Computed values

RuAl6Si2 (P31m, trigonal), neutral aluminum-on-silicon antisite, 27-atom supercell by PBEsol → N(E) within ~0.4 eV of EF 0.319 states/eV per atom